Calculated properties

PBEsol run on La2CdS4 [Fd-3m] finished: lowest zone-centre optic mode frequency (negative when imaginary) = 19.54 cm⁻¹
HSE06+D3 run on CO2 (carbon dioxide) [#136], at 0.5 GPa finished: lowest zone-centre optic mode frequency (negative when imaginary) = 97.24 cm⁻¹
EAM (force field) run on Fe7Ni3 [#12] finished: lowest zone-centre optic mode frequency (negative when imaginary) = 93.32 cm⁻¹
r²SCAN run on CsUO3Br [#11] finished: lowest zone-centre optic mode frequency (negative when imaginary) = 27.85 cm⁻¹, mean electronic dielectric constant ε∞ = 3.451, polarization-averaged long-wavelength refractive index = 1.858
PBEsol run on Si4Ge3Sn [#25] finished: lowest zone-centre optic mode frequency (negative when imaginary) = 66.01 cm⁻¹
PBEsol run on Cs2UO4 (cesium uranate) [#139], +1.5% equibiaxial strain in (001) finished: lowest zone-centre optic mode frequency (negative when imaginary) = 63.18 cm⁻¹, mean electronic dielectric constant ε∞ = 4.111, polarization-averaged long-wavelength refractive index = 2.028, refractive index difference ne − no = -0.242
SevenNet-l3i5 (machine-learned potential) run on Co3Ag2Cu2 [I4mm] finished: lowest zone-centre optic mode frequency (negative when imaginary) = 50.93 cm⁻¹
PBEsol run on RbAlS2 [Immm] finished: lowest zone-centre optic mode frequency (negative when imaginary) = -40.82 cm⁻¹, strong-absorption onset (α = 10 μm⁻¹) = 4.335 eV, 589 nm reflectivity = 13.09 %, refractive index at 589 nm = 2.134, optical constant k at λ = 589 nm = 0.000, refractive index at 193 nm = 2.479
r²SCAN run on Rb4HClBr2 [P2/m] finished: lowest zone-centre optic mode frequency (negative when imaginary) = 35.72 cm⁻¹
MACE-MPA-0 (machine-learned potential) run on Pb2Al2O5 [Immm] finished: lowest zone-centre optic mode frequency (negative when imaginary) = 28.42 cm⁻¹
LDA run on MoSiC2 [P-4m2], at 5 GPa finished: lowest zone-centre optic mode frequency (negative when imaginary) = 197.9 cm⁻¹
MACE-MPA-0 (machine-learned potential) run on In2Sc3Ga2As7 [#107] finished: lowest zone-centre optic mode frequency (negative when imaginary) = -29.13 cm⁻¹
PET-MAD-S 1.6 (machine-learned potential) run on HgInGa4S8 [#111] (remark: doubtful: it relaxed to a cell whose proportions differ from the given one's by over 8%) finished: lowest zone-centre optic mode frequency (negative when imaginary) = 35.07 cm⁻¹
r²SCAN run on InAl3N3Sb [#8] finished: lowest zone-centre optic mode frequency (negative when imaginary) = 53.91 cm⁻¹
MACE-MPA-0 (machine-learned potential) run on MgLuPd4In2 [R-3m] finished: lowest zone-centre optic mode frequency (negative when imaginary) = 59.69 cm⁻¹
PET-OMat-S (machine-learned potential) run on SrZnBiH [P3m1] finished: lowest zone-centre optic mode frequency (negative when imaginary) = 89.00 cm⁻¹
PBEsol run on MoFe7 [P-6m2] finished: lowest zone-centre optic mode frequency (negative when imaginary) = 147.9 cm⁻¹
PBEsol run on Mn5Ga2Al [#139] (remark: not the ground state) finished: lowest zone-centre optic mode frequency (negative when imaginary) = 165.8 cm⁻¹
rev-vdW-DF2 run on TePCl [#156] finished: lowest zone-centre optic mode frequency (negative when imaginary) = 99.89 cm⁻¹
PBEsol run on Ba3As2P [P-62m] finished: lowest zone-centre optic mode frequency (negative when imaginary) = 65.86 cm⁻¹
HSE06 run on Fe7Pt [#47] finished: lowest zone-centre optic mode frequency (negative when imaginary) = 77.99 cm⁻¹
SevenNet-l3i5 (machine-learned potential) run on Nb3Fe2Ni [#139] finished: lowest zone-centre optic mode frequency (negative when imaginary) = -81.58 cm⁻¹
PET-OMAD-S (machine-learned potential) run on Ta4AlSn [#97] finished: lowest zone-centre optic mode frequency (negative when imaginary) = 72.23 cm⁻¹
PET-OMat-S (machine-learned potential) run on AgAuNiIn [#156] finished: lowest zone-centre optic mode frequency (negative when imaginary) = 49.57 cm⁻¹